PuMnCeO6 (P42nm); r²SCAN+U; electron effective mass in the ab plane: 48 m0; conduction-band effective mass along c: 24 m0
Cu4MgSc3 (R-3m); r²SCAN; reflectance trough wavelength: 410 nm; dip reflectance: 35 %
ordered K0.25Li0.75CuF3 (C2/m); r²SCAN shifted to the HSE06 gap; long-wavelength index of refraction: 1.55; ε_inf: 2.40; real part of the complex refractive index at 589 nm: 1.57; birefringence in the long-wavelength limit: 0.060; Δn(589 nm): 0.072; Abbe number: 31
CrSe2 (R3m); r²SCAN+rVV10; electron effective mass in the ab plane: 1.4 m0; conduction-band effective mass along c: 4.8 m0
Zr2PaLi3Se6 (C2/m); r²SCAN; magnetization M: 0.00 μB/atom
NpCsSbO6 (Imma); r²SCAN+U; ⟨q_Bader⟩(Cs): 0.92 e; ⟨q_Bader⟩(Np): 2.90 e; ⟨q_Bader⟩(Sb): 3.12 e; ⟨q_Bader⟩(O): -1.16 e
C24H22N8O8Zn (P-1); r²SCAN+rVV10; conduction-band effective mass at 7° from the a axis: 3.3 m0; electron effective mass at 11° from the c axis: 8.9 m0; effective electron mass at 10° to the b* axis: 18 m0
Ag2Hf3 (I4/mmm); r²SCAN; Hf 5d orbital occupancy per atom: 3.1; hafnium 5d band centre (filled states only, Fermi level at zero): -1.57 eV; Ag 4d orbital occupancy per atom: 9.7; silver 4d band centre (filled states only, Fermi level at zero): -5.49 eV
RhRuSc6 (I4/mmm); r²SCAN; plasma frequency ωp: 2.11 eV; rms Fermi velocity ⟨v_F²⟩^(1/2): 2.54 ×10⁵ m/s; λ × ρ0: 30.8 ×10⁻¹⁶ Ω m²; ωp,min: 2.08 eV; maximum plasma frequency: 2.13 eV; ρλ product along the best axis: 30.1 ×10⁻¹⁶ Ω m²
CuNi2TeO6 (P1); r²SCAN+U; Cu 3d orbital occupancy per atom: 9.2; VBM-referenced center of mass of the occupied Cu 3d partial DOS: -3.63 eV; Ni 3d orbital occupancy per atom: 8.2; VBM-referenced center of mass of the occupied Ni 3d partial DOS: -2.71 eV; Te 5s orbital occupancy per atom: 0.7; VBM-referenced center of mass of the occupied Te 5s partial DOS: -10.22 eV
BeZnSe2 (I-42d); r²SCAN; electron effective mass in the ab plane: 0.26 m0; conduction-band effective mass along c: 0.48 m0
Sn4PdCo (P4/mmm); r²SCAN; elastic stiffness constant C11: 134 GPa; elastic stiffness constant C12: 68.8 GPa; elastic stiffness constant C13: 63.1 GPa; elastic stiffness constant C33: 136 GPa; elastic stiffness constant C44: 34.9 GPa; elastic stiffness constant C66: 43.2 GPa